Computed values

monoclinic Cu1 Nb10 Rh1 [C2/m]
functional: PBEsol
atomic volume: 16.7 Å³ per atom

triclinic ordered Ge₀.₅Sn₀.₅S₀.₅Se₁.₅ [P1]
functional: r²SCAN+rVV10
atomic volume: 24.0 Å³ per atom

orthorhombic Al1 Cu1 Pd2 [Pmmm]
functional: mBEEF
atomic volume: 13.4 Å³ per atom

Ta4C2SbAs [P-6m2]
functional: PBEsol
atomic volume: 14.7 Å³ per atom